amorphous InGaZnO4 with 6.9 OH per nm², band of the Hf-Cl stretch of Cl bonded to Hf (one mode per cell) at the reacting site after the step O-H* + O-HfCl3* → (O)2HfCl2* + HCl (earlier: HfCl4 binds at O-H and loses Cl as HCl), 1.2 nm² cell by r2SCAN+rVV10 (remark: such values missed their lab check in r2SCAN+rVV10; one small patch, and a learned potential made the glass; the product may have lower forms; less sure, as it couples to atoms that were held) → harmonic frequency 348 1/cm, ν̃_harm with H replaced by ²H 351 1/cm
hydroxylated α-cristobalite SiO₂(101) (single silanols, 4.9 OH/nm²), band of the bend of CH bonded to two C and Ir (mixed with the C-C stretch of CH bonded to two C and Ir; scissor of CH2 bonded to two C; the highest in wavenumber of 8 such; one mode per cell) at the reacting site after the step O-H* + Ir(EtCp)(cod) → O-Ir(cod)* + EtCpH (cod = 1,5-cyclooctadiene), simulation cell of 1.6 nm² by PBEsol (remark: such values missed their lab check in r2SCAN+rVV10; another conformer than in r2SCAN+rVV10; the product may have lower forms) → harmonic frequency 1440 1/cm
hydroxylated m-HfO₂(1̄11) with 2.3 terminal and 2.3 bridging OH groups per nm², band of the Hf-O stretch of O bonded to three Hf and Si (mixed with the skeletal bend at Si bonded to two Cl, two O and Si; one mode per cell) at the reacting site after the step O-H* + Si2Cl6 → O-Si(SiCl3)Cl2* + HCl (SiCl3 = trichlorosilyl), simulation cell of 1.3 nm² by r2SCAN+rVV10 (remark: such values missed their lab check in r2SCAN+rVV10; the product may have lower forms; less sure, as it couples to atoms that were held) → harmonic frequency 452 1/cm, ν̃_harm with H replaced by ²H 451 1/cm
clean Mo(110), band of the C-H stretch of CH3 bonded to Mo and Si (the higher in wavenumber of 2 such; 2 modes per cell) at the reacting site before the step Cl* + SiMe3* → SiMe3Cl (earlier: SiMe3Cl dissociates at its bond to Cl), simulation cell of 1.1 nm² by PBEsol (remark: such values missed their lab check in r2SCAN+rVV10) → intensity-weighted band centre (harmonic) 2964 1/cm